DFT results

Compound  Case  Theory  Remark  Result
Si(111), with one H on each top Si atom  etch step (*Si)3SiF + HF(g) + HF(g) → (*Si)2SiF2 + *SiH + HF(g) (HF breaking the Si-Si back bond, with a second HF as the proton's relay), 1.15 nm² cell  transition-state theory on HSE06-D3(BJ)//r²SCAN+rVV10  r2SCAN+rVV10 missed its lab check on barriers  log10 of the rate constant of crossing the barrier in s⁻¹ (from the adsorbed state, 25 °C) -21.5; log10 of the rate constant of crossing the barrier in s⁻¹ (from the adsorbed state, 250 °C) -6.9; log10 of the rate constant of crossing the barrier in s⁻¹ (from the adsorbed state, 600 °C) 0.8
β-Si3N4(0001) with 6.0 NH2 and 6.0 NH per nm²  reaction N-AlMe2* + NH3 → N-AlMe(NH2)* + CH4 (co-reactant's ligand exchange; following N-H* + AlMe3 → N-AlMe2* + CH4; the grafted Al is bonded to one N and two NH2 of the surface), 1.50 nm² cell  transition-state theory on rev-vdW-DF2//r²SCAN+rVV10  r2SCAN+rVV10 missed its lab check on barriers  log10 of the rate constant of crossing the barrier in s⁻¹ (from the adsorbed state, 300 °C) -1.5; log10 of the rate constant of crossing the barrier in s⁻¹ (from the adsorbed state, 400 °C) 0.5
α-cristobalite SiO2(101) with 4.9 single silanols per nm²  reaction O-GaMe2* + H2O → O-GaMe(OH)* + CH4 (co-reactant's ligand exchange; following O-H* + GaMe3 → O-GaMe2* + CH4; the grafted Ga is bonded to one O and one OH of the surface), 1.63 nm² cell  transition-state theory on ωB97M-V//r²SCAN+rVV10 with a CCSD(T) cluster correction  r2SCAN+rVV10 missed its lab check on barriers  log10 of the rate constant of crossing the barrier in s⁻¹ (from the adsorbed state, 400 °C) 1.6
dimer-reconstructed Ge(100)-(2×1) surface with each dimer atom capped by one Cl  etch step (*Ge)GeCl3 + *Ge-Cl → *Ge-*Ge + GeCl4(g), where the two that stay were already bonded before the step (GeCl4 leaving, with a neighbour's Cl; once the site has reacted with 2 HCl), surface unit cell of 1.28 nm²  transition-state theory on r²SCAN+rVV10  this method missed its lab check on barriers; includes the strain of a crowded layer  log10 of the rate constant of crossing the barrier in s⁻¹ (25 °C) -8.9; log10 of the rate constant of crossing the barrier in s⁻¹ (250 °C) 0.7; log10 of the rate constant of crossing the barrier in s⁻¹ (600 °C) 5.9
otherwise clean Si(001)-2×1, with its top layer of Ge  reaction SiH2Cl* → SiH2* + Cl* (decomposition of an adsorbed fragment; the group's Cl moves to a surface Ge atom that is three or more bonds from its site, and its Si atom bonds to a surface Ge atom that is two bonds from its site) at the two atoms of one dimer (Ge-SiH2Cl and Ge-Cl), 2.36 nm² cell  transition-state theory on rev-vdW-DF2//r²SCAN+rVV10  r2SCAN+rVV10 missed its lab check on barriers; a state with two lone dangling bonds may have a lower, spin-polarized form  log10 of the rate constant of crossing the barrier in s⁻¹ (400 °C) 5.8; log10 of the rate constant of crossing the barrier in s⁻¹ (600 °C) 7.2; log10 of the rate constant of crossing the barrier in s⁻¹ (800 °C) 8.0; log10 of the rate constant of crossing the barrier in s⁻¹ (1000 °C) 8.6
hydrogen-covered Si(001)-(2×1) surface, apart from the reaction site, with one phosphorus atom directly underneath that site  reaction SiHCl3(g) → SiHCl2* + Cl* (dissociative adsorption) at the two atoms of one dimer (bare Si and bare Si), surface cell area 2.36 nm²  transition-state theory on r²SCAN+rVV10  this method missed its lab check on barriers  log10 of the rate constant of crossing the barrier in s⁻¹ (from the adsorbed state, 800 °C) 10.2; log10 of the rate constant of crossing the barrier in s⁻¹ (from the adsorbed state, 1000 °C) 10.4
Al(111) with its terrace covered by 0.9 Br per nm²  etch step *AlBr2 + *Br → AlBr3(g) (the Al is an adatom, and takes Br from the terrace), surface unit cell of 1.10 nm²  transition-state theory on rev-vdW-DF2//r²SCAN+rVV10  not checked against measurements; the products lie above the transition state  log10 of the rate constant of crossing the barrier in s⁻¹ (from the start of the path, 600 °C) 12.3
bare Ru(0001)  reaction W(CO)5* → W(CO)4* + CO* (further dissociation; following W(CO)6 → W(CO)5* + CO*; the grafted W is bonded to four Ru of the surface), 1.01 nm² cell  transition-state theory on rev-vdW-DF2//r²SCAN+rVV10  not checked against measurements; the saddle may be that of another motion  log10 of the rate constant of crossing the barrier in s⁻¹ (from an intermediate, 100 °C) 8.5; log10 of the rate constant of crossing the barrier in s⁻¹ (from an intermediate, 200 °C) 9.5; log10 of the rate constant of crossing the barrier in s⁻¹ (from an intermediate, 300 °C) 10.1; log10 of the rate constant of crossing the barrier in s⁻¹ (from an intermediate, 400 °C) 10.6